Simulation summary

With DFT (r2SCAN), we obtain for Cr2MoN3 (Immm) (remark: doubtful: it includes the strain energy of another functional's geometry) an enthalpy of formation of -0.61 eV atom⁻¹.